Task: estimate the AM05 result for zinc-blende cadmium selenide in F-43m, cubic.
Answer: cell length a 6.104 Å
As measured, it has a = 6.05 Å (cubic, 300 K).